Computed values

r2SCAN+U+rVV10 gives orthorhombic Co2Ni3BaO10 (Cmcm) a shear modulus of 43 GPa and a Young's modulus of 112 GPa.
DFT (r2SCAN) predicts that hexagonal GaAuZr (P63mc) has a shear modulus of 67 GPa and a Young's modulus of 171 GPa.
DFT (r2SCAN) predicts that SrPtO3 (Pbca) has a shear modulus of 41 GPa and a Young's modulus of 106 GPa.
DFT (r2SCAN) predicts that CaTh2Sb3 (Immm) has a shear modulus of 35 GPa and a Young's modulus of 89 GPa.
r2SCAN+rVV10 predicts that cubic Ag (P4132) has a shear modulus of 20 GPa and a Young's modulus of 57 GPa. Experimentally, Ag (Fm-3m) has a shear modulus of 28 GPa (approximate) and a Young's modulus of 83 GPa (polycrystal, annealed, commercial purity).
DFT (r2SCAN) predicts that rhombohedral Ta7Te4Se9 (R3) has a shear modulus of 37 GPa and a Young's modulus of 91 GPa.
DFT (r2SCAN) predicts that tetragonal AlTaFe2 (P4/mmm) has a shear modulus of 160 GPa and a Young's modulus of 392 GPa.
r2SCAN+rVV10 predicts that MgV2O6·2H2O (C2/m) has a shear modulus of 35 GPa and a Young's modulus of 88 GPa.